We ran PBEsol on the (001) surface of Li4NH (I41/a, No. 88) (4.9 Å thick film) and found that its CBM depth below vacuum is 1.42 eV.